Formula, Symmetry, System, Method, Remark, Result, lab value
half-Heusler LuPtBi, F-43m, "Ni substituting for Pt, 25% Ni", SCAN, -, "near-Fermi-level density of states (DOS, window half-width ≈ 0.4 eV) 0.061 states/eV per atom", -
GeSe4Sn, "P-3m1, no. 164", "Ga_Sn, on 1 of 4 sublattice sites", vdW-DF, doubtful, "near-Fermi-level density of states (DOS, window half-width ≈ 0.4 eV) 0.321 states/eV per atom", -
HfNbS4, "P-3m1, no. 164", "Sb_Nb, on 1 of 4 sublattice sites", r²SCAN+rVV10, -, "near-Fermi-level density of states (DOS, window half-width ≈ 0.4 eV) 0.232 states/eV per atom", -
CNNbZr, "P4/mmm, no. 123", "substitutional vanadium on the Zr site, with 25% vanadium", PBEsol, -, "near-Fermi-level density of states (DOS, window half-width ≈ 0.4 eV) 0.422 states/eV per atom", -
AlC4SiTa6, "P-6m2, no. 187", "O_C (site 1 of 2), on 1 of 16 sublattice sites", PBEsol, -, "near-Fermi-level density of states (DOS, window half-width ≈ 0.4 eV) 0.345 states/eV per atom", -
YThN2, P4/mmm, -, r²SCAN, -, "near-Fermi-level density of states (DOS, window half-width ≈ 0.4 eV) 0.259 states/eV per atom; highest phonon frequency at q = 0 for the cell used in the calculation 368.5 1/cm; alloy formation enthalpy from the Fm-3m parent compounds ThN and YN 24.85 meV per atom", -
3R-tantalum carbosulfide, -, "I_S, on 1 of 14 sublattice sites", PBE+D3(BJ), -, "near-Fermi-level density of states (DOS, window half-width ≈ 0.4 eV) 0.265 states/eV per atom", -
ZrN, I4/mmm, "C substituting for N, under -3% of biaxial strain in the (001) plane, 6.25% C", LDA, -, "near-Fermi-level density of states (DOS, window half-width ≈ 0.4 eV) 0.298 states/eV per atom", -
Al3O6Ti, "R3, no. 146", -, rVV10, doubtful, "near-Fermi-level density of states (DOS, window half-width ≈ 0.4 eV) 0.322 states/eV per atom; spin polarisation near the Fermi level 96.83 %", -
molybdenum mononitride (MoN), "P63/mmc, no. 194", -, r²SCAN, -, "near-Fermi-level density of states (DOS, window half-width ≈ 0.4 eV) 0.381 states/eV per atom", -
MoSi8W3, "P2/m, no. 10", "As_Si (site 1 of 4), with 6.25% arsenic", LAK, -, "near-Fermi-level density of states (DOS, window half-width ≈ 0.4 eV) 0.155 states/eV per atom", -
Hf2NScZr, "Cmcm, no. 63", -, PBEsol, "doubtful: the average over energy may be far from the value at the Fermi level itself, and can even change the other way", "near-Fermi-level density of states (DOS, window half-width ≈ 0.4 eV) 0.674 states/eV per atom", -
CCr2NNb2, "P4mm, no. 99", -, WC, -, "near-Fermi-level density of states (DOS, window half-width ≈ 0.4 eV) 0.447 states/eV per atom", -
S2Se2TiZr, "Pm, no. 6", "Cl_S (next to 1 Ti and 2 Zr), on 1 of 8 sublattice sites", PBE+D3(BJ), -, "near-Fermi-level density of states (DOS, window half-width ≈ 0.4 eV) 0.239 states/eV per atom", -
C2SiTa, "P63mc, no. 186", "As_C (next to 1 Si and 3 Ta), on 1 of 16 sublattice sites", MS2, -, "near-Fermi-level density of states (DOS, window half-width ≈ 0.4 eV) 0.360 states/eV per atom", -
MoS2TaTe2, "P-6m2, no. 187", "neutral V_Te, cell size N_atoms = 24", LDA, -, "near-Fermi-level density of states (DOS, window half-width ≈ 0.4 eV) 0.348 states/eV per atom", -
AuAg2, Cm, "neutral Ag vacancy (site 2 of 8), 36-atom cell", LDA, doubtful, "near-Fermi-level density of states (DOS, window half-width ≈ 0.4 eV) 0.246 states/eV per atom", -
rock-salt indium monophosphide, -, "Cd_In, on 1 of 16 sublattice sites", r²SCAN, doubtful, "near-Fermi-level density of states (DOS, window half-width ≈ 0.4 eV) 0.452 states/eV per atom", -
CoNi3O6, R3, -, PBEsol, -, "near-Fermi-level density of states (DOS, window half-width ≈ 0.4 eV) 0.587 states/eV per atom; spin polarisation near the Fermi level 26.83 %; largest single-site spin moment (m_max) 0.915 Bohr magnetons", -
CMoNTa, "P-6m2, no. 187", "Cl_N, on 1 of 8 sublattice sites", r²SCAN, -, "near-Fermi-level density of states (DOS, window half-width ≈ 0.4 eV) 0.410 states/eV per atom", -
LaRu2Si2, "I4/mmm, no. 139", "neutral V_Si, cell size N_atoms = 25", PBEsol, -, "near-Fermi-level density of states (DOS, window half-width ≈ 0.4 eV) 0.627 states/eV per atom", -
CGe5Si6, "P3m1, no. 156", -, GFN1-xTB (tight binding), -, "near-Fermi-level density of states (DOS, window half-width ≈ 0.4 eV) 0.094 states/eV per atom", -
NbSi4Ti, "F222, no. 22", -, PBEsol, -, "near-Fermi-level density of states (DOS, window half-width ≈ 0.4 eV) 0.269 states/eV per atom", -
GeSi5C5Sn, Cm, "neutral Si vacancy (site 4 of 5), 36-atom cell", PBEsol, -, "near-Fermi-level density of states (DOS, window half-width ≈ 0.4 eV) 0.039 states/eV per atom", -
copper monoxide (CuO), "P42/mmc, no. 131", "Cl_O, 25% Cl doping, +1% biaxial strain in the (001) plane", revPBE+D3(BJ), -, "near-Fermi-level density of states (DOS, window half-width ≈ 0.4 eV) 0.615 states/eV per atom", -
MoReS2Se2, "C2/m, no. 12", -, PBEsol, -, "near-Fermi-level density of states (DOS, window half-width ≈ 0.4 eV) 0.394 states/eV per atom", -
MoN3W2, "P3m1, no. 156", -, r²SCAN, -, "near-Fermi-level density of states (DOS, window half-width ≈ 0.4 eV) 0.652 states/eV per atom", -
CoCr2NiSb2, "R3m, no. 160", -, PBEsol, -, "near-Fermi-level density of states (DOS, window half-width ≈ 0.4 eV) 0.863 states/eV per atom; spin polarisation near the Fermi level 92.47 %; largest single-site spin moment (m_max) 2.804 Bohr magnetons", -
NbO6Sr2Ti, "P4/mmm, no. 123", -, PBE, -, "near-Fermi-level density of states (DOS, window half-width ≈ 0.4 eV) 0.203 states/eV per atom", -
Ti2TaVSi4, Pmm2, "neutral Ta vacancy, 32-atom cell", PBE, -, "near-Fermi-level density of states (DOS, window half-width ≈ 0.4 eV) 0.622 states/eV per atom", -
MnZn, "Pm-3m, no. 221", -, PBEsol, -, "near-Fermi-level density of states (DOS, window half-width ≈ 0.4 eV) 0.584 states/eV per atom; spin polarisation near the Fermi level -41.90 %; largest single-site spin moment (m_max) 2.767 Bohr magnetons", "Mn0.50Zn0.50 (alloy, β1, CsCl type, Pm-3m): ordered moment = 3.4 μB (for Mn, canted, total Mn moment, neutron diffraction)"
N2NbTa, "P31m, no. 157", "neutral V_Nb (6-fold site), cell size N_atoms = 36", PBE, -, "near-Fermi-level density of states (DOS, window half-width ≈ 0.4 eV) 0.213 states/eV per atom", -